{"compound": "free-standing Hf0.5Zr0.5O2 slab (parent phase: antipolar orthorhombic Pbca, orientation: (211), cation layers: 5)", "system": "layered order with alternate Hf and Zr planes, 10.0 × 5.2 × 5.1 Å reference cell for indices, -3% biaxial lattice strain, no surface passivation", "method": "r2SCAN+rVV10", "remark": "not checked against measurements; the k-mesh can miss a band edge", "bulk-referenced EA on the higher-vacuum-level side of the slab [eV]": 3.19, "electron affinity (EA) based on the bulk conduction band edge, on the side where the vacuum level is lower [eV]": 2.52}